SrIr2Si2 (space group I4/mmm) by linear response in PBEsol → total EPC strength 0.22
MgNiAs (space group F-43m) by linear response in PBEsol → total EPC strength 0.43
NaPdAg (space group Imma) by linear response in PBEsol → total EPC strength 0.17
Ta2W (space group I4/mmm) by linear response in PBEsol → total EPC strength 0.54
ScMo3B4 (space group Pmm2) by linear response in r2SCAN → total EPC strength 0.33
CsCl-type LuMg by linear response in PBEsol → total EPC strength 0.39
Sc3Zr2S4 (space group P-3m1) by linear response in PBEsol → total EPC strength 0.59
Hf3Ge2 (space group P4/mbm) by linear response in r2SCAN → total EPC strength 0.48
Lu3ScPb2Te2 (space group R3m) by linear response in PBEsol → total EPC strength 0.18
Zr2TiTaP2 (space group Immm) by linear response in PBEsol → total EPC strength 0.33
NbBeZn (space group Imma) by linear response in PBEsol → total EPC strength 0.24
Zr4CuP (space group P4/mcc) by linear response in PBEsol → total EPC strength 0.54
RhBe3 (space group P-3m1) by linear response in r2SCAN → total EPC strength 0.53
CaYSi4 (space group I-4m2) by linear response in r2SCAN → total EPC strength 0.56
MgPtAl2 (space group Cmcm) by linear response in PBEsol → total EPC strength 0.33
ThHg3 (space group P6_3/mmc) by linear response in PBEsol → total EPC strength 0.42
LiCoGa2 (space group Fm-3m) by linear response in PBEsol → total EPC strength 0.40
LuHfW3Re (space group R3m) by linear response in PBEsol → total EPC strength 0.22
Hf2Ni (space group I4/mcm) by linear response in PBEsol → total EPC strength 0.60
La2Ir2I (space group R-3m) by linear response in PBEsol → total EPC strength 0.44
AlB2-type yttrium diboride (space group P6/mmm) by linear response in PBEsol → total EPC strength 0.38
Y4MgAg3 (space group Im-3m) by linear response in PBEsol → total EPC strength 0.42
SrNiSn2 (space group Cmcm) by linear response in PBEsol → total EPC strength 0.44
Hf3Nb4Ag (space group P4/mmm) by linear response in PBEsol → total EPC strength 0.84